First-principles data

Compound & Symmetry & System & Functional & Result \\
\hline
Cu3SbSe4 & I-42m & Ag substituting for Cu (site 1 of 2), 1 in 12 & PBEsol & near-Fermi-level density of states (DOS, window half-width ≈ 0.4 eV) 0.391 states/eV per atom \\
orthorhombic Y₂Ir₄NiGa₃ & #21 & Ge substitutional on Ga (4-fold site), 1 of 9 replaced & PBEsol & substitution energy E_sub -0.11 eV \\